{"formula": "BaPdInSn2", "sg": "I4mm, tetragonal", "xc": "r2SCAN", "a-axis lattice constant [angstrom]": 4.901, "c lattice constant [angstrom]": 11.35, "D_calc [g/cm3]": 7.261, "mean NN distance [angstrom]": 2.875}
{"formula": "AlCl3", "sg": "R-3, rhombohedral", "case": "under an applied pressure of 6 GPa", "xc": "LDA", "lowest ω_opt(Γ) (< 0 if imaginary) [1/cm]": 142.7}
{"formula": "ordered Sr0.5Ca0.5O", "sg": "I4_1/amd, tetragonal", "case": "-3% [110] uniaxial strain", "xc": "PBEsol", "E_strained − E_unstrained [meV/atom]": 7.096, "σ_uniaxial (tensile > 0) [GPa]": -5.021}
{"formula": "Ta5W3", "sg": "Cmmm", "xc": "PBEsol", "V/N [Å³/atom]": 16.8}